Q: What does DFT (LDA) give for Au₆CTe [P6̄m2]?
A: The density of states within about 0.2 eV of the Fermi energy is 0.338 states/eV per atom.

Q: What does DFT-PBE give for Hg₄MgSeTe₄ [I4̄]?
A: The a is 10.34 Å, the unit-cell edge length c is 6.545 Å, the density is 6.718 g/cm³, the mean nearest-neighbor separation is 2.776 Å, the minimum first-shell coordination distance d_min of Mg is 2.814 Å and the maximum distance from Mg to its first-shell neighbors is 2.814 Å.

Task: estimate the RPBE result for Ta₃SbSe₁₀ [Pmm2].
Answer: formation energy per atom -0.23 eV atom⁻¹

Task: estimate the WC result for YScGa₂N₄ [R3̄m].
Answer: reciprocal of the direction-averaged inverse hole effective mass 0.672 m0

Task: estimate the DFT-PBEsol result for MgGeTi₂O₆ [R3] (biaxially strained by +3% in the (112̄0) plane).
Answer: calculated E_g 1.59 eV

Task: estimate the DFT-PBEsol result for LaIrSi₃ [I4mm] (biaxially strained by -1.5% in the (110) plane).
Answer: minimum optical phonon frequency ω_min at the Γ point (imaginary modes negative) 114.0 1/cm

Task: estimate the DFT (LDA) result for cubic perovskite strontium hafnium oxide.
Answer: G_VRH 114.9 GPa, Hill Young's modulus E_H 286.9 GPa, elastic stiffness c11 408.3 GPa, elastic stiffness c12 80.72 GPa and elastic stiffness c44 90.35 GPa
Measurements on SrHfO3 (orthorhombic perovskite, Pnma) find a shear modulus of 87.9 GPa (ceramic, 298 K, 91% dense, ultrasonic pulse-echo) and a Young's modulus of 220 GPa (ceramic, 298 K, 91% dense, ultrasonic pulse-echo).

Task: estimate the PET-OMAD-S (machine-learned potential) result for Cd2STe [P3m1] (+0.75% biaxial strain in the (0001) plane).
Answer: energy relative to the unstrained structure 0.761 meV per atom and avg. in-plane stress (+ = tension) 0.556 GPa

Q: What does DFT-PBE give for tetragonal lithium indate (+1% [001] uniaxial strain) (remark: without LO-TO splitting)?
A: The highest Γ-point phonon frequency is 532 1/cm.

Q: What does PBE+D3(BJ) give for rock-salt indium monoarsenide?
A: The density of states within about 0.2 eV of the Fermi energy is 0.574 states/eV per atom, the average band velocity magnitude at E_F is 8.375 10⁵ m/s, the G_VRH is 28.52 GPa, the Hill Young's modulus E_H is 75.32 GPa, the elastic stiffness c11 is 152.3 GPa and the elastic stiffness c12 is 28.66 GPa.
In experiments on InAs (F-43m), the shear modulus is 28 GPa and the Young's modulus is 74 GPa.

Task: estimate the rSCAN result for Au2PdIn [P4/mmm] (remark: doubtful: it includes the strain energy of another functional's geometry).
Answer: formation energy per atom -0.30 eV atom⁻¹

Task: estimate the DFT-PBE result for LiNiGa₂ [Fm3̄m] (constrained to the LiPtGa₂ lattice).
Answer: magnetic moment per atom 0.00 μB per atom